Calculated properties

crystal & symmetry & functional & ΔHf [eV per atom] \\
\hline
C12H14AgN3O3S & Pc & r²SCAN+rVV10 & -0.22 \\
Ag2Au3Zn4 & C2/m & r2SCAN & -0.16 \\
Mg5NiRh4 & P4/mmm & r2SCAN & -0.40 \\
Y8P4S3 & C2/m & r2SCAN & -1.96 \\
Ba4PtRe2O12 & C2/m & r2SCAN & -2.36 \\
Zr6NS & R32 & r2SCAN & -0.94 \\
VFe3Si4 & R3 & r2SCAN & -0.27 \\
EuAl & Pmmn & r2SCAN & -0.35 \\
Ni9Zn2Sn & P4/mmm & r2SCAN & -0.10 \\
Ti6ZnSb & Pm-3 & r2SCAN & -0.26 \\
LaRuAl11 & C2/m & r2SCAN & -0.32 \\
Ca2PtAu3Sn4 & P-4m2 & r2SCAN & -0.55 \\